Simulation summary

According to TM, ZrTiTa2Si2 (space group I4mm) (remark: doubtful: it includes the strain energy of another functional's geometry) has a mixing energy relative to ZrTaSi and TiTaSi in the I4/mmm structure of 15.86 meV/atom.